## reaction C2* → 2 C* on Mo(110) precovered with 10.7 O per nm², 1.12 nm² cell
r2SCAN+rVV10//rev-vdW-DF2 results
remark: the same calculation in rev-vdW-DF2 missed its lab check on clean surfaces' barriers; the layer has a lower arrangement that the search missed; the layer rearranges into a higher form than its reference, and a lower one may exist
activation barrier for the back reaction starting from separately adsorbed products: 2.44 eV
transition-state destabilisation relative to the clean surface, both energies referenced to the gas (positive = less stable): 1.04 eV